Computed values

When the complex formed by a N vacancy and Sc at the Al position in wurtzite aluminum nitride [P6<sub>3</sub>mc, #186] (charge -1, spin 1, about Cs symmetry, nucleus: Al with 4 N at 1.86 to 1.90 Å, 5.3 Å from the atom with the most spin, mean of 2 alike) is calculated with PBEsol on HSE06 geometries (remark: the isotropic part lacks core polarization), the isotropic ²⁷Al HFCC is 14.7 MHz and the axial part b of the aluminum-27 hyperfine interaction (A∥ = A<sub>iso</sub> + 2b) is 0.91 MHz.

When the complex formed by Ge at the Al position and Ca at the Al position in alpha-aluminum oxide (charge +1, spin 1/2, about C1 symmetry, nucleus: O with 4 Al at 1.87 to 2.18 Å and 1 O at 2.12 Å, with the most spin) is calculated with PBEsol on HSE06 geometries, the isotropic ¹⁷O hyperfine constant A<sub>iso</sub> is -35.7 MHz, the anisotropic part b of the ¹⁷O hyperfine interaction (A∥ = a<sub>iso</sub> + 2b) is -63.9 MHz, the ¹⁷O C<sub>Q</sub> is -6.08 MHz and the site spin magnetisation (Voronoi-cell integration) is 0.397 electrons.

We ran PBEsol (partly with r2SCAN force constants) + T-matrix and Boltzmann transport on Ni in an interstitial position in cubic aluminum phosphide (neutral, 1e20 defects/cm³) (remark: the same calculation in r2SCAN missed its lab check) and found that its κ<sub>lat</sub>(200 K) is 62.8 W/mK, its κ<sub>lat</sub>(400 K) is 34.2 W/mK and its κ<sub>lat</sub>(600 K) is 23.5 W/mK.

When Pt in an interstitial position in indium gallium zinc oxide [R3m, #160] is calculated with DD-RSH-CAM (remark: a further charge may be stable; a lower state may be missing; this method missed its lab check), the highest thermodynamically stable charge state is 4 e and the lowest stable charge state is 0.00 e.

When an Ir atom (bonded to 6 O) of intact adsorbed Ir(acac)3 on Ir(111) (clean surface) (coverage 0.63 per nm²) is calculated with r2SCAN+rVV10, the shortest Ir-O bond distance is 2.00 angstrom, the longest Ir–O bond is 2.08 angstrom and the vertical position with respect to the top non-H surface atom prior to adsorption is 3.1 angstrom.

We ran r2SCAN on Ge-substituted GaSb (F-43m, Ga-site dopant fraction 6.25%, dopant concentration 1.1×10²¹ cm⁻³) (periodic array of neutral dopants, at the undoped r2SCAN+rVV10 lattice, no spin-orbit coupling) (remark: not checked against measurements) and found that its Bloch spectral weight of the unfolded band at the Fermi level E<sub>F</sub> is 56 %, its contribution of germanium orbitals to the band on the Fermi surface (FS) is 14 % and its projected weight of the undoped band on the atom to be replaced, at the Fermi surface is 2.9 %.

When the reaction Si-Si + HCl → Si-Cl + H-Si of one molecule with one Si-Si bond in amorphous Si<sub>52</sub>N<sub>56</sub>H<sub>16</sub> (a model of Si-rich SiN:H at 13 at.% H concentration) (at one 2.28 Å bond picked as typical, with the attacked Si bonded to 2 N and 2 Si, and the leaving Si to 2 N and 2 Si at angles of 86°, 102° and 119° to the bond) is calculated with PBE0-D3(BJ) on r2SCAN+rVV10 geometries (remark: the glass is a bond-switching model), the calculated zone-center band gap of the bare supercell before adding the molecule is 3.99 eV and the calculated band gap E<sub>g</sub> of the simulation cell (Γ point, pre-reactive complex) is 3.97 eV.

When the complex formed by antisite Si on the C sublattice and B at the C position in 4H-silicon carbide (in its lowest form at each charge) is calculated with DD-r2SCAN (remark: not checked against measurements), the ε(+/0) − E<sub>v</sub> is 1.12 eV, the pressure coefficient of the energy separation from the VBM up to the (+1/0) level is 13 meV/GPa and the d(E<sub>C</sub> − E<sub>T</sub>)/dp, +1/0 level is -10 meV/GPa.

We ran r2SCAN with semicore states on a Zn atom (bonded to 4 O at 2.01 to 2.11 Å) in amorphous InZnO_x (In/Zn = 1/3) (defect-free, quenched sample 5) (remark: such values missed their lab check; a learned potential made the glass) and found that its ⁶⁷Zn NQCC (C_Q) is -12.4 MHz.

When a C atom (bonded to 3 H and C; one of 2 alike) of intact adsorbed ZnEt2 on bare, distorted (100) surface of cubic TaN (coverage 0.65 per nm²) is calculated with r2SCAN ΔSCF on r2SCAN+rVV10 geometries (remark: its lab check passed, but had no case like this; the thin slab distorts; the surface is metastable, as it has a lower form; the slab is probably too thin, so it may be 0.4 eV off), the C 1s core-level binding energy relative to E<sub>F</sub> (calibrated against one experimental peak) is 285.57 eV.

We ran harmonic transition-state theory on r2SCAN+rVV10//rev-vdW-DF2 on the reaction MoH2Cp2* → MoH2(Cp)* + (Cp)* on Mo(110) precovered with 10.3 CO per nm² (1.75 nm² cell) (remark: the same calculation in rev-vdW-DF2 missed its lab check on clean surfaces' barriers; an adsorbate's ring lies on the surface, and has nearly left its metal; an adsorbed state may be short-lived; the saddle has no imaginary mode on a rigid slab; may be too fast, as any rise to the separated fragments isn't counted) and found that its log10(k<sub>f</sub>/s⁻¹) at 200 °C is 6.9, its log10(k<sub>f</sub>/s⁻¹) at 300 °C is 7.9 and its log10(k<sub>f</sub>/s⁻¹) at 400 °C is 8.7.

We ran B3LYP-D4/C-PCM on the first transition state in the aqueous cleavage of the Si-O bond of SiH(CH3)2-OSiH3 (a cluster model of a silylated oxide or low-k film) by HF2⁻ (3 further explicit waters, etchant at 1 mol/L, associative path; at this point: Si-F forms) and found that its distance between the central Si and the leaving O is 1.751 angstrom, its imaginary frequency magnitude is 70 cm^-1, its r(Si–F, forming) is 2.503 angstrom and its angle between the forming bond and the leaving-group bond is 169 °.

When N replacing O, plus added H, near the interface of an amorphous SiO<sub>2</sub> layer on amorphous InGaZnO<sub>4</sub> (1.1 Å into the amorphous InGaZnO4 from interface 2) is calculated with HSE06 (remark: one site in one model; includes a wider rearrangement of the stack; not checked against measurements), the energy required to remove the H atom to a free neutral atom at fixed defect charge +1 is 3.92 eV.

When the dissociation of adsorbed N<sub>2</sub>O into NO* and N* on Ru(0001) carrying 0.6 p-cymene per nm² (1.59 nm² cell, cymene: p-cymene) is calculated with r2SCAN+rVV10//rev-vdW-DF2 (remark: not checked against measurements), the surface reaction energy ΔE, each adsorbate in its own cell is -2.32 eV.

We ran HISS on C on Si's site next to a vacancy of N in beta-Si3N4 [P63/m] (on the N site with 3 Si neighbours at a mean 1.74 Å, net spin 1 μB at charge -2 and 0 μB at charge -3, in a metastable form at charge -2) (remark: it has rearranged away from the named sites; the same atoms are lower as another defect) and found that its mass-weighted displacement ΔQ between charge states -2 and -3 is 1.72 amu^½ Å and its maximum ionic displacement between the -2 and -3 charge states is 0.26 angstrom.

We ran r2SCAN on an O atom (bonded to 4 Zn; 2.95 Å from the defect) at an O vacancy with one H 2.5 Å away (charge -1; as H on metal; the missing O was bonded to 2 In and 2 Zn; the metals nearest to the vacant site are In at 1.6 Å, In at 1.9 Å, In at 2.5 Å, Zn at 2.5 Å and Zn at 2.8 Å) in amorphous In-Ga-Zn oxide (In:Ga:Zn = 5:1:6) (remark: such values missed their lab check; a learned potential made the glass; it may ionize in a larger cell; metals trap two of the electrons, and in HSE06 such forms are almost never as stable as charge +1; includes a lasting rearrangement of the glass) and found that its ¹⁷O quadrupole coupling C_Q (eQV_zz/h) is -3.76 MHz and its EFG tensor asymmetry is 0.57.

When GaAlAs<sub>2</sub> in the P-4m2 structure with 3.12% substitution of As by Se (6.8×10²⁰ cm⁻³) (ordered alloy, periodic array of neutral dopants, at the undoped r2SCAN lattice, no spin-orbit coupling) is calculated with r2SCAN (remark: the same calculation in HSE06 missed its lab check), the optical bandgap increase with E<sub>F</sub> raised rigidly in the undoped host bands to give the same electron count is 0.374 eV, the optical effective mass of the undoped host in the rigid-band approximation at the same electron concentration is 0.329 m_e and the unscreened Drude plasma frequency of the pure host with equivalent rigid-band electron doping is 1.69 eV.

When SiCl<sub>4</sub>* → SiCl<sub>3</sub>* + Cl* on F-precovered, Si-terminated TaSi<sub>2</sub>(10-12) (15.7 F/nm²) (1.53 nm² cell) is calculated with optB88-vdW//rev-vdW-DF2 (remark: the same calculation in rev-vdW-DF2 missed its lab check on clean surfaces' barriers; the layer has a lower arrangement that the search missed; the barrier may be far too high, as the path may not begin at the reactant's lowest pose; the surface itself rearranges; counts from the reactant's rearranged layer; the top may be too high, as its layer is in a higher form than the reactant's; the search may have missed a lower arrangement of the layer; may include a further rebuilding of the surface; it binds differently on the clean surface), the TS energy shift, covered minus clean surface, gas-referenced is 1.53 eV.

We ran LAK on r2SCAN geometries on an O atom (bonded to 4 In at 2.07 to 2.36 Å) (the lower in coupling of 2 such) in amorphous InZnO_x (In/Zn = 5/1) (defect-free, quenched sample 3) (remark: such values missed their lab check; a learned potential made the glass) and found that its ¹⁷O quadrupole coupling C_Q (eQV_zz/h) is 1.99 MHz.

When the transition state of the gas-phase protolysis Ta(CH3O)5 + HCl → Ta(CH3O)4Cl + CH3OH (singlet path) is calculated with ωB97X-D3(BJ), the imaginary frequency magnitude is 86 cm^-1 and the sum of Hirshfeld atomic charges Σq over the fragment from reactant 1 is 0.29 e.

We ran r2SCAN on an In atom (bonded to 6 O; 3.85 Å from the defect) at interstitial H (charge -1; as a hydroxyl; nearest metals In at 2.4 Å, In at 2.6 Å, Zn at 2.7 Å, Zn at 2.7 Å and In at 2.8 Å) in amorphous In-Zn oxide (In:Zn = 2:1) (remark: such values missed their lab check, which had only other elements; a learned potential made the glass; it may ionize in a larger cell; metals trap two of the electrons, and in HSE06 such forms are almost never as stable as charge +1) and found that its quadrupole coupling constant C_Q of ¹¹⁵In is -177 MHz and its EFG tensor asymmetry is 0.65.

We ran DD-r2SCAN on Zr on Ga's site in CuAu-I ordered InGaAs2 [P-4m2] (an ordered alloy, in its lowest form at each charge) (remark: not checked against measurements) and found that its relaxation volume at charge +1, Fermi level at the top of the valence band is 14.6 Å^3, its relaxation volume for q = +1, E<sub>F</sub> at the CBM is 30.5 Å^3, its slope of defect formation energy vs. (001) biaxial tensile strain, charge state +1, Fermi level at VBM is -119 meV/% and its sensitivity of the formation energy to tensile strain along [100] of the tetragonal unit cell with transverse directions stress-free, charge state +1, E<sub>F</sub> = VBM is -58 meV/%.

We ran ωB97X-D3(BJ) on the product complex of the gas-phase ligand exchange SiH(CH3)2(N(CH3)2) + Al(CH3)3 → Si(CH3)3(N(CH3)2) + AlH(CH3)2 (singlet) and found that its Si–H distance (bond broken in the reaction) is 3.15 angstrom, its Si-H Mayer bond order (bond broken by the reaction) is 0.03, its Al–C distance (bond broken in the reaction) is 3.49 angstrom, its Al-C Mayer bond order (bond broken by the reaction) is 0.00, its Si–C separation for the bond created by the reaction is 1.86 angstrom and its Mayer bond index of the Si-C bond that the reaction creates is 1.19.

We ran rev-vdW-DF2 on Ni(CH<sub>2</sub>CHCH<sub>2</sub>)<sub>2</sub> adsorbed on Ni-terminated δ-Ni<sub>2</sub>Si(100) (axes b < a < c) precovered with 7.6 H per nm² (1.05 nm² cell) and found that its shortest interfacial Ni–Si bond, adsorbate Ni to surface Si is 2.29 angstrom, its minimum Ni-Ni bond length between adsorbate and surface is 2.63 angstrom, its shortest interfacial C–Ni bond, adsorbate C to surface Ni is 2.03 angstrom, its longest C–C bond in the adsorbed species is 1.46 angstrom and its largest Ni-C bond length inside the adsorbate is 2.13 angstrom.

We ran HISS on Sn at the Zr position in monoclinic zirconium dioxide (net spin 1 μB at charge -1 and 0 μB at charge -2) (remark: one charge is never the lowest (negative U); from an extrapolated curve; such barriers missed their lab check, and real ones can be far lower) and found that its electron capture barrier E<sub>b</sub> (classical, CCD, initial charge state q = -1) is 0.01 eV.

We ran r2SCAN+rVV10 on rev-vdW-DF2 geometries on an ordered monolayer of the alcohol C10H5F17O (R-OH → RO* + ½ H2, R = 1H,1H,2H,2H-perfluorodecyl) on unmodified copper (111) (3.04 molecules per nm², 1 per cell) (remark: this kind of calculation missed its lab check; such changes were mostly too negative) and found that its work function shift ΔΦ on coating is -0.22 eV.

When the complex formed by a substitutional S dopant and a substitutional S dopant in diamond cubic silicon [Fd-3m, #227] (net spin 0 μB at charge +2 and 1 μB at charge +1) is calculated with HISS (remark: such barriers missed their lab check, and real ones can be far lower), the non-radiative electron-capture barrier by Marcus theory, starting from charge state +2 is 1.33 eV.

When cadmium selenide [F-43m, #216] (in tension along [111], other stresses relaxed) is calculated with r2SCAN, the volumetric strain at a tensile strain of 15% is 7.5 %, the volumetric strain at a tensile strain of 16.4% is 8.9 %, the volumetric strain at a tensile strain of 17.5% is 9.9 %, the volumetric strain at a tensile strain of 18.1% is 10.9 %, the volumetric strain at a tensile strain of 18.8% is 11.8 % and the volumetric strain at a tensile strain of 20% is 13.9 %.

We ran RPBE ΔSCF on r2SCAN+rVV10 geometries on a surface Ta atom (bonded to H and 10 Ta, and to C of the adsorbate; 0.1 Å above the adsorbate-free surface's top heavy atom) beside intact adsorbed SiMe3(NHSiMe3) on Ta(110) (clean surface) (coverage 0.81 per nm²) (remark: its lab check passed, but had no case like this) and found that its Ta 4f7/2 core-level binding energy relative to E<sub>F</sub> (calibrated against one experimental peak) is 22.02 eV and its XPS chemical shift of Ta 4f7/2 from the substrate component is 0.45 eV.

When substitutional defect Lu_W in an unsupported 2H-WSe<sub>2</sub> sheet one monolayer thick is calculated with HSE06 (remark: such values missed their lab check), the ε(-/2-) − E<sub>v</sub> is 1.79 eV, the E<sub>c</sub> − ε(-/2-) is 0.29 eV and the CTL (-1/-2) w.r.t. vacuum is -3.69 eV.

We ran ωB97X-D3(BJ) on the protonolysis reaction GeCl(OH)<sub>3</sub>(g) + H<sub>2</sub>O(g) → Ge(OH)<sub>4</sub>(g) + HCl(g) and found that its entropy change of the reaction at 298 K and 1 bar is -20.6 J/(mol K) and its zero-point energy correction to the reaction enthalpy is -4.8 kJ/mol.

We ran PBEsol on HSE06 geometries on the complex formed by W at the Hf position and Sc at the Hf position in monoclinic hafnia [P2<sub>1</sub>/c, #14] (charge +2, spin 1/2, about C1 symmetry, nucleus: O with 1 W at 1.98 Å, 1 Hf at 2.10 Å and 1 Sc at 2.10 Å, 2.75 Å from the atom with the most spin) and found that its isotropic ¹⁷O hyperfine constant A<sub>iso</sub> is -5.39 MHz, its anisotropic part b of the ¹⁷O hyperfine interaction (A∥ = a<sub>iso</sub> + 2b) is -6.84 MHz, its ¹⁷O C<sub>Q</sub> is -2.52 MHz and its site spin magnetisation (Voronoi-cell integration) is 0.043 electrons.